Calculated properties

At the r²SCAN level, ordered Zr0.5Ti0.5O2 (space group Pmn2_1) (remark: doubtful) shows a hole effective mass mh* harmonically averaged over directions of 4.359 m_e.
According to rev-vdW-DF2, Sn4AsF4Cl (space group Cm) (P = 1.5 GPa) (remark: doubtful: the gap is so narrow that the bands may be inverted) has a hole effective mass mh* harmonically averaged over directions of 0.352 m_e.
At the SCAN level, ordered Sn0.75Si0.25O2 (space group Pmm2) shows a hole effective mass mh* harmonically averaged over directions of 1.679 m_e.
According to PBEsol, PbMgSeTe (space group P3m1) has a hole effective mass mh* harmonically averaged over directions of 0.500 m_e.
According to PBE+D3(BJ), a sheet of Sb2OTe2 (-1.5% biaxial strain in its plane) has a hole effective mass mh* harmonically averaged over directions of 0.457 m_e.
According to PBEsol, BiK2CPO7 (space group P2_1/m) (uniaxial strain ε = +3% along [100]) (remark: doubtful) has a hole effective mass mh* harmonically averaged over directions of 1.450 m_e.
According to PBEsol, TiSiO4 (space group P2) (-3.6% uniaxial strain along [010], other dimensions held) (remark: doubtful) has a hole effective mass mh* harmonically averaged over directions of 2.237 m_e.
According to PBEsol, Al2ScYN4 (space group Pmm2) (-2.25% (100) biaxial strain) has a hole effective mass mh* harmonically averaged over directions of 0.460 m_e.